Simulation summary

When C2/m β-Ga2O3 as a free-standing (010) film of 10 cation layers (indexed with a = 12.2 Å, b = 3.0 Å, c = 5.8 Å, coverage of 3 NH3 per 69 Å² on each surface) is calculated with r2SCAN on r2SCAN+rVV10 geometries (remark: not checked against measurements), the surface formation energy (mean of both faces, relative to the crystal and free NH3 at 0 K) is 0.48 J/m2, the energy relative to bulk β (C2/m) and free NH3 at 0 K is 104.4 meV per cation and the reaction energy per NH3 taken up by the bare film (negative if exothermic) is -1.501 eV. When B interstitial migration in cubic hafnium carbide HfC (Fm-3m) is calculated with RPBE + harmonic transition-state theory on rescaled r2SCAN geometries and vibrations (remark: not checked against measurements; most of the impurity would be trapped at vacancies, so a measured diffusivity would be lower), the log₁₀ D (D in m²/s) at 100 °C is -15.4, the log₁₀ D (D in m²/s) at 400 °C is -11.6, the log₁₀ D (D in m²/s) at 800 °C is -9.9, the diffusion E_a (local Arrhenius slope, 400 °C) is 0.63 eV and the log10 of the diffusion pre-exponential factor D_0 (m²/s) at 400 °C is -6.9. We ran PBEsol ΔSCF on r2SCAN+rVV10 geometries on a surface Ta atom (bonded to 5 N, and to O of the adsorbate; 0.6 Å below the adsorbate-free surface's top heavy atom; one of 2 alike) beside intact adsorbed EtCOOH on distorted form of the adsorbate-free c-TaN(100) surface (adsorbed at an areal density of 0.65/nm²) (remark: its lab check passed, but had no case like this; the thin slab distorts; the surface is metastable, as it has a lower form; the slab is probably too thin, so it may be 0.4 eV off; at best metastable, as a reacted form is lower) and found that its Ta 4f7/2 BE shift from the substrate signal is -0.17 eV. When surface decomposition of MoOI* to MoI* + O* on the Si termination of Mo5Si3(110) is calculated with optB88-vdW//rev-vdW-DF2 (remark: the same calculation in rev-vdW-DF2 missed its lab check), the E_a from the adsorbed reactant is 0.50 eV. We ran r2SCAN+rVV10 on rev-vdW-DF2 geometries on an ordered monolayer of the amine C18H39N (R-NH2 → RNH2*, R = octadecyl) on clean Ir(111) single-crystal surface (remark: this kind of calculation missed its lab check) and found that its surface coverage that minimizes the energy per molecule (out of 3.93, 4.49 and 5.24) is 3.93 molecules/nm². When the reaction AlH(CH3)2* → AlH(CH3)* + CH3* on Al-terminated γ-TiAl(110) precovered with 8.8 Cl per nm² (1.37 nm² cell) is calculated with RPBE//rev-vdW-DF2 (remark: the layer has a lower arrangement that the search missed; the surface itself rearranges; counts from the reactant's rearranged layer; the top may be too high, as its layer is in a higher form than the reactant's; the search may have missed a lower arrangement of the layer; may include a further rebuilding of the surface; the layer is metastable), the E_a,app (from the gas-phase reactant) is 0.59 eV. We ran r2SCAN+rVV10 on the band of the symmetric Si-C stretch of CH3 bonded to Si (mixed with the Al-O stretch of O bonded to three Al and Si; one mode per cell) at the reacting site after the step SiMe3Cl → SiMe3* + Cl* on adsorbate-free α-Al2O3(0001) (lateral cell size 1.4 nm²) (remark: other bonds also changed, which the equation doesn't show; the product may have lower forms) and found that its mean bond length ⟨r⟩ of the stretching bonds is 1.884 angstrom and its Cartesian interatomic force constant along the bond is 13.7 eV/Å². When Ga on Sn's site next to interstitial H in rutile SnO2 (P42/mnm) (charge +1, spin 1/2, about C1 symmetry, nucleus: Sn with 6 O at 2.06 to 2.08 Å, 4.67 Å from the atom with the most spin) is calculated with DFT-HSE06 (remark: the isotropic part lacks core polarization), the principal ¹¹⁹Sn hyperfine coupling constant of smallest magnitude is 13.0 MHz, the intermediate-magnitude principal component of the tin-119 hyperfine interaction is 13.0 MHz and the principal ¹¹⁹Sn hyperfine coupling constant of largest magnitude is 14.1 MHz. When bulk diffusion of Ti in Ru is calculated with r2SCAN+rVV10 (remark: the same calculation in r2SCAN missed its lab check), the energy of Ti in the substitutional position above its ground-state configuration there is 0.00 eV and the energy of substitutional Ti paired with an Ru-site vacancy, relative to the lowest-energy Ti state there is 2.94 eV. When the protolytic ligand substitution of RuF5(g) with CH3CH(CH3)OH(g) that produces Ru(CH3CH(CH3)O)F4(g) and releases HF(g) is calculated with transition-state theory with Eckart tunneling on PBE0-D3(BJ)//ωB97X-D3(BJ) (remark: the same calculation in ωB97M-V missed its lab check on rates; in ωB97M-V at 300 °C it's limited by collisions, so only an upper bound; overstated, as the saddle lies below the reactants), the log₁₀[k_∞(100 °C)/(cm³ molec⁻¹ s⁻¹)] is -9.5, the log₁₀[k_∞(200 °C)/(cm³ molec⁻¹ s⁻¹)] is -9.4, the log₁₀[k_∞(300 °C)/(cm³ molec⁻¹ s⁻¹)] is -9.4 and the log₁₀[k_∞(400 °C)/(cm³ molec⁻¹ s⁻¹)] is -9.4. We ran r2SCAN+rVV10 on the etch step (*N)(*O)2Si(NH2) + HCl(g) → (*N)(*O)2SiCl + NH3(g) (HCl replacing NH2) on amorphous Si2N2O with NH2, OH and NH surface densities of 1.7, 3.4 and 3.4 nm⁻², respectively (Si center, neighbors before reaction O (1.63 Å), O (1.64 Å), N (1.71 Å) and N (1.72 Å), scission of the 1.71 Å bond, 1.18 nm² cell) (remark: a proton is already shared or passed in the adsorbed state; one patch of a glass that a learned potential made; one site of one small amorphous model; the surface is metastable, as it has a lower form) and found that its ZPE(adsorbed reactant state) − ZPE(separated reactants) is 0.18 eV. We ran DFT-HSE06 on a Cr atom occupying an Al lattice site (CrAl) in cubic gallium aluminum arsenide Ga7AlAs8 (F-43m) (alloy with ordered site occupancies) (remark: spin-orbit coupling matters here, and is left out; less sure for a partly filled d or f shell; this method missed its lab check) and found that its transition level ε(+/0) measured from the VBM is 0.14 eV, its transition level ε(+/0) measured down from the CBM is 1.34 eV, its transition level ε(0/-) measured from the VBM is 0.66 eV and its transition level ε(0/-) measured down from the CBM is 0.83 eV. We ran DD-PBE0 + transition-state theory with r2SCAN prefactors on hydrogen interstitial (H_i) in a-In-Ga-Sn-O with In:Ga:Sn = 4:1:1 (155-atom model no. 1) (remark: a learned potential made the glass; the activation energy is too high, to judge by measurements on In-Ga-Zn oxides) and found that its lg(D / cm² s⁻¹) at 100 °C for q = +1 is -18.4, its lg(D / cm² s⁻¹) at 200 °C for q = +1 is -14.9, its lg(D / cm² s⁻¹) at 300 °C for q = +1 is -12.6 and its lg(D / cm² s⁻¹) at 400 °C for q = +1 is -11.0. We ran HSE06 (partly with r2SCAN force constants) + T-matrix and Boltzmann transport on Mg in an interstitial position (Mg_i) in wurtzite ZnO (q = +2, defect density 1×10²⁰ cm⁻³, RTA at 300 K, without phonon-carrier scattering) (remark: the same calculation in r2SCAN missed its lab check on dopants that give free carriers; the defect's scattering is probably a little low; rough, as an atom is too loosely held to be harmonic) and found that its frequency below which phonons carry 50% of the heat is 1.9 THz and its phonon mean free path ℓ at which the normalised accumulated κ is 50% is 130 nm. We ran HSE06-D3(BJ)//r2SCAN+rVV10 on the reaction (O)2Ti(NMe2)2* + H2O → (O)2Ti(NMe2)(OH)* + HNMe2 (co-reactant's ligand exchange; following O-H* + Ti(NMe2)4 → O-Ti(NMe2)3* + HNMe2 and then O-H* + O-Ti(NMe2)3* → (O)2Ti(NMe2)2* + HNMe2; the grafted Ti is bonded to two O of the surface) on hydroxylated anatase TiO2(001) with 4.7×10¹⁴ cm⁻² terminal OH groups (1.28 nm² slab cell) (remark: r2SCAN+rVV10 missed its lab check on barriers; the starting fragment isn't quite the equation's) and found that its transition-state energy relative to the separated reactants is -0.03 eV, its reverse barrier from the adsorbed products is 1.09 eV and its overall reaction barrier, maximum energy rise from any state to a subsequent state, including product desorption is 0.93 eV. When Si–O bond cleavage in Si(OH)3-OGa(OH)2(H2O) (gallium silicate cluster model) by HF in aqueous solution (1 M etchant, 3 more waters treated explicitly, associative channel) is calculated with B3LYP-D4/C-PCM (remark: this method missed its lab check; the metal has fewer neighbors than in many solids, so may react far more easily than its film; the metal may hold too few waters; forms with a further bridge, which can be much lower, were left out), the G(top) − G(bottom) at 25 °C for the two points that set the ωB97M-V barrier is 53.6 kJ/mol.